Simulation summary

Q: What does r2SCAN give for a Ga7Sr2Li(011) slab (C222) (remark: on (011), next to Ga, Li and Sr)?
A: The r2SCAN dissociative adsorption energy of H2 (adjacent fragments) is -0.80 eV.

Q: What does r²SCAN+rVV10 give for SnBeAg2Se4 (I-4)?
A: The D_calc is 5.68 g/cm3, the decomposition energy ΔEd (compound minus competing phases) is 15 meV per atom and the E_coh is 3.50 eV atom⁻¹.

Q: What does r²SCAN with the RPA's correction give for a V_N× center in Al2GaN3 (Cmc21)?
A: The RPA-corrected E_f(V_N) is 5.23 eV.

Q: What does DD-RSH-CAM give for 27R-silicon carbide?
A: The calculated energy gap is 3.14 eV.
In experiments on SiC (hexagonal, c = 1.5117 nm, P63mc), the band gap is 2.86 eV (300 K).

Task: estimate the HSE06 result for Ga7InGd24O48 (Cm).
Answer: calculated Eg (with SOC) 4.97 eV

Q: What does optB86b-vdW give for tetradymite (Bi2Te2S)?
A: The D_calc is 7.39 g/cm3 and the decomposition energy ΔEd (compound minus competing phases) is -14 meV per atom.
Measurements on it find a density of 7.3 g/cm³ (tetradymite, natural mineral).

Task: estimate the r2SCAN result for AgLuBa2O4 (P4/mmm).
Answer: Eb (hydrogenic donor) 52.2 meV, hydrogenic donor radius 5.2 Å and static relative permittivity εr screening a point charge 31.4

Task: estimate the r²SCAN+rVV10 result for Ir2SnO6 (C2/m).
Answer: D_calc 10.11 g/cm3, decomposition energy ΔEd (compound minus competing phases) 161 meV per atom and E_coh 5.12 eV atom⁻¹